First-principles data

DFT (PBEsol) gives CuNpS2 (P21/c) a largest spin moment on one atom of 3.806 μB. B3LYP predicts that CeAg3Sb2 (P-3m1) has a largest spin moment on one atom of 0.996 μB. hybrid DFT (HSE06) gives Fe3N2 (I4/mmm) (spins ferromagnetic) a largest spin moment on one atom of 3.562 μB. r²SCAN+D3(BJ) gives CeHI2 (R3m) a largest spin moment on one atom of 0.936 μB.